compound & symmetry & case & theory & remark & volume [Å³/atom] \\
\hline
CaPd$_{2}$Ga$_{3}$ & No. 191 & - & LDA & - & 16.9 \\
SrAu2In5 & C2/m & - & HSE03 & - & 25.1 \\
MgBeZn$_{4}$Te$_{6}$ & No. 156 & - & PET-OMat-S (machine-learned potential) & - & 29.2 \\
Cr$_{2}$S$_{3}$Se & No. 156 & at 6 GPa & rVV10 & - & 15.9 \\
TiCrSe$_{2}$ & No. 162 & - & PBEsol & doubtful & 16.8 \\
GeSi$_{2}$ & No. 156 & under uniaxial strain of +2.4% in the [0001] direction & WC & - & 21.3 \\
Hf$_{3}$MoSSe$_{5}$Te$_{2}$ & No. 6 & - & rVV10 & - & 25.4 \\
ZnAl$_{2}$SeTe$_{3}$ & No. 1 & - & MACE-MPA-0 (machine-learned potential) & - & 30.2 \\